{"formula": "2H-WSe₂", "case": "neutral tungsten-site vacancy, 24-atom cell", "xc": "PBE+D3(BJ)", "remark": "doubtful: the moment doesn't fit the electron count, so bands are partly filled on this k-mesh", "calculated gap between filled and empty levels [eV]": 0.000}
{"formula": "In₃AsSb₂", "sg": "Imm2, no. 44", "case": "zinc substituting for indium (next to 2 As and 2 Sb), 16.7% Zn", "xc": "DFT-LDA", "calculated gap between filled and empty levels [eV]": 0.000}
{"formula": "SnWS₃Se", "sg": "P3m1, no. 156", "case": "phosphorus substituting for selenium, 1 in 4", "xc": "r2SCAN+D3(BJ)", "calculated gap between filled and empty levels [eV]": 0.000}
{"formula": "Ge₃Si", "sg": "P3m1, no. 156", "case": "neutral germanium-site vacancy (next to 3 Ge and 1 Si), 36-atom cell", "xc": "DFT-LDA", "calculated gap between filled and empty levels [eV]": 0.000}